Simulation summary

Q: What does MS2 give for WMoPt2 in P4/mmm?
A: The V/N is 15 Å3/atom.

Q: What does r2SCAN give for NiAgCu<sub>6</sub> in Pmm2 ((010) biaxial strain, ε = +1%)?
A: The calculated electronic band gap is 0.0 eV.

Q: What does r2SCAN+D3(BJ) give for RhCu2Cl6 in No. 148?
A: The D(E) averaged from about 0.2 eV below to about 0.2 eV above E<sub>F</sub> is 0.855 states/eV per atom, the spin polarization near E<sub>F</sub> is -85.82 % and the largest atomic spin magnetic moment is 0.261 μ_B.

Q: What does r2SCAN give for K<sub>2</sub>SnSeTe in P2<sub>1</sub>/m?
A: The V/N is 39 Å3/atom.

Q: What does HSE06 give for ordered PdTe<sub>0.5</sub>Se<sub>0.5</sub>S in P2<sub>1</sub>?
A: The calculated electronic band gap is 1.5 eV.

Q: What does PBEsol+DMFT give for Y<sub>4</sub>Co<sub>2</sub>Sn<sub>5</sub> in C2/m?
A: The largest screened d-shell local moment in the paramagnetic phase is 0.306 μ_B, the largest instantaneous d-electron local moment is 1.409 μ_B and the quasiparticle mass enhancement 1/Z is 1.285.

Task: estimate the EAM (force field) result for Pt5Ag3 in R-3m.
Answer: compression modulus 233 GPa

Q: What does r2SCAN give for HfCoSi in Pnma (+1.2% biaxial strain in the (001) plane)?
A: The a is 6.437 Å, the lattice parameter b is 3.857 Å, the c-axis lattice parameter is 6.944 Å, the D<sub>calc</sub> is 10.23 g/cc, the mean NN distance is 2.449 Å and the smallest first-neighbour distance of hafnium is 2.697 Å.